- reaction Ni(acac)2* → Ni(CH3C(O)CHC(CH2)O)(acac)* + H* on Ni/Si-terminated NiSi(111) precovered with 2.6 N(CH3)2 per nm², 1.54 nm² cell, acac: acetylacetonate: optB88-vdW//rev-vdW-DF2 (remark: the same calculation in rev-vdW-DF2 missed its lab check on clean surfaces' barriers; a lower path, on which other bonds change too, may exist; only an estimate, as no saddle converged; it binds differently on the clean surface) coverage-induced shift of the transition-state energy from its clean-surface value, both relative to the gas phase 2.39 eV
- reaction Co(tmeda)Cl2* → Co(tmeda)Cl* + Cl* on Co/Si-terminated CoSi(100) precovered with 14.1 Si per nm², 1.56 nm² cell, tmeda: tetramethylethylenediamine: r²SCAN+rVV10//rev-vdW-DF2 (remark: the same calculation in rev-vdW-DF2 missed its lab check on clean surfaces' barriers; the surface itself rearranges; the energy of spin polarization is rev-vdW-DF2's; the clean surface was searched harder than the layer; the slab's lower magnetic state isn't used; it binds differently on the clean surface) coverage-induced shift of the transition-state energy from its clean-surface value, both relative to the gas phase 1.62 eV
- HCOOH* → COOH* + H* on Mo(321) precovered with 1.2 C<sub>6</sub>H<sub>6</sub>/nm², slab area 1.67 × 10⁻¹⁴ cm² per cell: RPBE//rev-vdW-DF2 (remark: the clean surface's cell may differ in width) coverage-induced shift of the transition-state energy from its clean-surface value, both relative to the gas phase -0.02 eV
- the reaction chd* → cyclo[CH2CHCHCHCHCH]* + H* on Rh(111) precovered with 1.9 acac per nm², 1.57 nm² cell, acac: acetylacetonate, chd: 1,3-cyclohexadiene: optB88-vdW//rev-vdW-DF2 (remark: the same calculation in rev-vdW-DF2 missed its lab check on clean surfaces' barriers; the clean surface's cell may differ in width; the clean surface's value is doubtful) coverage-induced shift of the transition-state energy from its clean-surface value, both relative to the gas phase 0.30 eV
- elementary step CH<sub>3</sub>CH<sub>2</sub>OH* → CH<sub>2</sub>CH<sub>2</sub>OH* + H* on the Ir(111) surface precovered by 2.5 Me-amd nm⁻², 1.61 nm² cell, Me-amd: N,N'-dimethylacetamidinate: RPBE//rev-vdW-DF2 (remark: it binds differently on the clean surface; the clean surface's cell may differ in width) coverage-induced shift of the transition-state energy from its clean-surface value, both relative to the gas phase 0.61 eV
- the reaction Si2Cl6* → 2 SiCl3* on Ni-terminated δ-Ni2Si(100) (axes b < a < c) precovered with 1.9 PF3 per nm², 1.05 nm² cell: optB88-vdW//rev-vdW-DF2 (remark: the same calculation in rev-vdW-DF2 missed its lab check on clean surfaces' barriers; close to its periodic image, so may depend on the cell's size; only an estimate, as no saddle converged; the clean surface's value is doubtful) coverage-induced shift of the transition-state energy from its clean-surface value, both relative to the gas phase 0.20 eV
- elementary step CH<sub>3</sub>CH<sub>2</sub>I* → C<sub>2</sub>H<sub>5</sub>* + I* on the Ru(0001) surface precovered by 3.1 Me-amd nm⁻², 1.59 nm² cell, Me-amd: N,N'-dimethylacetamidinate: r²SCAN+rVV10//rev-vdW-DF2 (remark: the same calculation in rev-vdW-DF2 missed its lab check on clean surfaces' barriers; the clean surface's cell may differ in width) coverage-induced shift of the transition-state energy from its clean-surface value, both relative to the gas phase 0.95 eV